Computed values

Calculations on Ru substituting for Ti (site 1 of 2) in BaTiO3 (C2221) (1 in 6) with r2SCAN yield a net spin magnetisation per cell of 2 μ_B and a highest spin moment of any atom of 1.242 μ_B.
Calculations on Fe substituting for Rh in Rh2CuGe (Fm-3m) (1 in 16) with HISS yield an electron spin polarization in an energy window around E<sub>F</sub> of -9.23 %, a net spin magnetisation per cell of 2.555 μ_B and a highest spin moment of any atom of 3.228 μ_B.
Calculations on BaPtAl2 (R3m) with rev-vdW-DF2 yield a theoretical E<sub>gap</sub> of 0.00 eV.
With r2SCAN, we obtain for the Ni<sub>Cu</sub> defect (next to 10 Cu and 2 Ir) in cubic IrCu<sub>7</sub> (Fm-3m) (sublattice concentration 1/28) a DOS within ~0.4 eV of E<sub>F</sub> of 0.518 states/eV per atom.
Calculations on Mg10Ag12CdPb (C2/m) with r2SCAN (remark: doubtful) yield an enthalpy of mixing ΔH<sub>mix</sub> from the Immm end members Mg<sub>5</sub>Ag<sub>6</sub>Pb and Mg<sub>5</sub>Ag<sub>6</sub>Cd of 1.181 meV/atom.
Calculations on the neutral V<sub>Te</sub> defect (next to 2 Mo and 1 W) in orthorhombic W<sub>2</sub>TiMoTe<sub>8</sub> (Pmm2) (vs. pure elements, 24 atoms/cell) with rVV10 yield a formation enthalpy of 2.87 eV.
With PBEsol, we obtain for orthorhombic MnFePt<sub>3</sub>Ni<sub>3</sub> (Pmmm) a DOS within ~0.4 eV of E<sub>F</sub> of 0.817 states/eV per atom, an electron spin polarization in an energy window around E<sub>F</sub> of -11.83 % and a highest spin moment of any atom of 3.505 μ_B.
With PBEsol, we obtain for a (110)-oriented tetragonal FePt<sub>5</sub> surface (P4/mmm) (3.9 Å thick) a net spin moment of 0.61 μ_B/atom.